Calculated properties

crystal & space group & case & theory & remark & result \\
\hline
hydroxylated wurtzite ZnO(0001), with 5.6 bridging OH per nm² & - & surface Zn atom (bonded to 4 O; 1.2 Å below the adsorbate-free surface's top heavy atom; one of 4 alike) beside reacted Si2Cl6 (split into Cl5Si2 (on O) and Cl (on Zn)), coverage 0.92 per nm² & r2SCAN on r2SCAN+rVV10 geometries & the slab has an unscreened polarization field; other products may be lower & Bader charge on Zn in the ground state 1.30 e; q_Bader(Zn) with the core hole (hole charge included) 1.89 e; range of initial-state Zn 2p3/2 core-level shifts among like atoms (max − min) 0.23 eV \\
bare Ta(110) slab & - & Zn atom (in C2H5Zn; bonded to C, and to 3 Ta of the surface) of reacted ZnEt2 (split into C2H5Zn (on Ta) and C2H5 (on Ta)), coverage 0.81 per nm² & r2SCAN on r2SCAN+rVV10 geometries & other products may be lower & Bader charge on Zn in the ground state 0.08 e; q_Bader(Zn) with the core hole (hole charge included) 0.21 e; Bader electrons gained by the adsorbate upon core-hole creation (overestimates the charge transfer) 0.91 \\
zinc-blende ZnS & F-43m, No. 216 & Va_{S} center, charge -2, atom: Zn with 1 Zn at 2.41 Å and 3 S at 2.44 to 2.72 Å, 1.9 Å from the defect & r²SCAN & the vacancy's electrons may be shared out unevenly & ground-state Bader charge of Zn 0.52 e; Δq_Bader(Zn) relative to the pristine bulk -0.42 e \\